First-principles data

formula & symmetry & method & result & measured \\
\hline
PaO2F & Pnma & r2SCAN & volumetric mass density 9.53 g/cc; formation energy ΔE$_{cp}$ relative to the most competing phases 32 meV/atom; cohesive energy (E$_{coh}$) 7.12 eV atom⁻¹ & - \\
cubic Mn$_3$CuC & Pm$\bar{3}$m, cubic & PBE & volumetric mass density 6.91 g/cc; cohesive energy (E$_{coh}$) 4.52 eV atom⁻¹; N(E$_F$) 0.55 per eV per atom & - \\
tetragonal Li$_5$TaO$_5$ & I$\bar{4}$, tetragonal & r2SCAN & volumetric mass density 4.99 g/cc; formation energy ΔE$_{cp}$ relative to the most competing phases 53 meV/atom; cohesive energy (E$_{coh}$) 5.21 eV atom⁻¹ & - \\
AlNbBr8 & Cmcm & r2SCAN+D4 & volumetric mass density 3.85 g/cc; formation energy ΔE$_{cp}$ relative to the most competing phases -4 meV/atom & - \\
MnFe4O8 & C2/m & r2SCAN+U & volumetric mass density 4.79 g/cc; formation energy ΔE$_{cp}$ relative to the most competing phases 88 meV/atom & - \\
orthorhombic ScFe$_4$B$_8$ & Immm, orthorhombic & r2SCAN & volumetric mass density 5.40 g/cc; formation energy ΔE$_{cp}$ relative to the most competing phases 157 meV/atom; cohesive energy (E$_{coh}$) 5.82 eV atom⁻¹; N(E$_F$) 0.31 per eV per atom & - \\
rhombohedral GaMoO$_3$ & R3c, rhombohedral & r2SCAN+U & volumetric mass density 6.46 g/cc; formation energy ΔE$_{cp}$ relative to the most competing phases 67 meV/atom & - \\
arsenopyrite-type RuSbTe & P21/c & r2SCAN & volumetric mass density 8.69 g/cc; cohesive energy (E$_{coh}$) 4.06 eV atom⁻¹ & density 8.87 g/cm³ (arsenopyrite type, 298 K, X-ray density) \\
triclinic BiMnVO$_5$ & P$\bar{1}$, triclinic & r2SCAN+U & volumetric mass density 5.80 g/cc; formation energy ΔE$_{cp}$ relative to the most competing phases -35 meV/atom & - \\
trigonal Ni$_2$In$_3$ & P$\bar{3}$m1, trigonal & PBE & volumetric mass density 8.40 g/cc; formation energy ΔE$_{cp}$ relative to the most competing phases 0 meV/atom; cohesive energy (E$_{coh}$) 3.45 eV atom⁻¹; N(E$_F$) 0.36 per eV per atom & - \\
tetragonal AgAuBr$_2$ & P$\bar{4}$2m, tetragonal & r2SCAN+rVV10 & volumetric mass density 7.15 g/cc; formation energy ΔE$_{cp}$ relative to the most competing phases 42 meV/atom; cohesive energy (E$_{coh}$) 2.74 eV atom⁻¹ & - \\
triclinic MgZr$_5$V$_4$F$_{30}$ & P$\bar{1}$, triclinic & r2SCAN+U & volumetric mass density 3.18 g/cc; formation energy ΔE$_{cp}$ relative to the most competing phases 3 meV/atom & - \\